DFT results

## SnS₂ (tin(IV) sulfide) (space group Fd3̄m, cubic)
r2SCAN results
average on-site IFC (Sn): 176 N/m
average on-site IFC (S): 122 N/m

## F₆SnZn₂ (space group P3̄1m, trigonal), holes
HSE06 + SOC results
thermopower at 600 K for a doping level of 1e+18 cm⁻³: 662 μV/K
thermopower at 600 K for a doping level of 1e+19 cm⁻³: 464 μV/K
thermopower at 600 K for a doping level of 1e+20 cm⁻³: 271 μV/K
thermopower at 600 K for a doping level of 1e+21 cm⁻³: 113 μV/K

## CoSb₃ (cobalt triantimonide) (space group Im3̄, cubic)
r2SCAN results
Co-projected ⟨ω_ph⟩: 237 cm^-1
Sb-projected ⟨ω_ph⟩: 136 cm^-1

## Y₂NiMnO₆ (yttrium nickel manganite) (space group P2₁/c, monoclinic)
HSE06 results
high-frequency dielectric constant ε_∞: 5.29
refraction index: 2.30
refractive index anisotropy (Δn): 0.055
reflectance R (hν < E_g): 0.155
electronic polarizability: 15.2 Å³ per formula unit